Simulation summary

NaBiTi2O6 [R3], +1.6% uniaxial strain along [0001]
functional: r²SCAN
strain-induced change in total energy: 1.517 meV atom⁻¹
tension-positive uniaxial stress: 2.564 GPa

tetragonal ordered Sr₀.₅Ca₀.₅GaHF₄ [I4/mmm], +2% equibiaxial strain in (100), other strain components zero
functional: PBEsol
remark: doubtful
strain-induced change in total energy: 4.747 meV atom⁻¹

hexagonal RbPb₂PBr₂ [P6̄m2], biaxial ε_∥ = +2%, (0001) plane
functional: PBEsol
strain-induced change in total energy: 3.660 meV atom⁻¹
average in-plane stress (tensile positive): 0.948 GPa

trigonal selenium, biaxial ε_∥ = +0.8%, (101̄0) plane
functional: PBEsol+D3(BJ)
strain-induced change in total energy: 0.851 meV atom⁻¹
average in-plane stress (tensile positive): 0.785 GPa

monoclinic ordered Sn₀.₀₆₂₅Si₀.₂₅Ge₀.₆₈₇₅ [Pm], biaxial ε_∥ = +1%, (010) plane
functional: PBEsol
strain-induced change in total energy: 2.217 meV atom⁻¹
average in-plane stress (tensile positive): 1.583 GPa

orthorhombic PtSi [Pnma], -2.4% biaxial strain in the (001) plane
functional: PET-OMat-S (machine-learned potential)
strain-induced change in total energy: 16.49 meV atom⁻¹
average in-plane stress (tensile positive): -7.057 GPa

tetragonal ordered Ge₀.₅Si₂.₅N₄ [I4̄], biaxial ε_∥ = +1.5%, (100) plane
functional: GFN1-xTB (tight binding)
strain-induced change in total energy: 4.163 meV atom⁻¹
average in-plane stress (tensile positive): 4.147 GPa

GaAlAsSb [Pmm2], +2% uniaxial strain along [100], other dimensions held
functional: PBE
strain-induced change in total energy: 3.326 meV atom⁻¹
tension-positive uniaxial stress: 2.044 GPa

aluminum nitride (AlN), uniaxial strain ε = +2% along [112̄0]
functional: MEAM (force field)
strain-induced change in total energy: 1.695 meV atom⁻¹
tension-positive uniaxial stress: 2.068 GPa

rhombohedral RuFe₃C₄ [R3], [112̄0]–[11̄00] shear strain: +2.25%
functional: PBEsol
strain-induced change in total energy: 1.930 meV atom⁻¹
σ_shear: 3.106 GPa

Nb6WC2N5 [P3m1], +0.5% biaxial strain in the (0001) plane
functional: LAK
remark: doubtful: it includes the strain energy of another functional's geometry
strain-induced change in total energy: -9.257 meV atom⁻¹

orthorhombic Rb₂NiTe₂ [Immm], [100]–[010] shear strain: +3%
functional: LDA
strain-induced change in total energy: 1.774 meV atom⁻¹
σ_shear: 0.602 GPa

high quartz (silicon dioxide), +4.5% equibiaxial strain in (0001), other strain components zero
functional: PET-OMat-S (machine-learned potential)
strain-induced change in total energy: 48.25 meV atom⁻¹
average in-plane stress (tensile positive): 11.51 GPa

trigonal YGe₂SbTe₅ [P3m1], uniaxial strain ε = +1.6% along [0001]
functional: LDA
strain-induced change in total energy: 1.274 meV atom⁻¹
tension-positive uniaxial stress: 0.962 GPa

antifluorite beryllium carbide, biaxial ε_∥ = +1.6%, (110) plane
functional: SevenNet-l3i5 (machine-learned potential)
strain-induced change in total energy: 5.610 meV atom⁻¹
average in-plane stress (tensile positive): 8.214 GPa

rhombohedral germanium monoselenide, biaxial ε_∥ = -1%, (0001) plane
functional: PBE
strain-induced change in total energy: 1.424 meV atom⁻¹
average in-plane stress (tensile positive): -0.953 GPa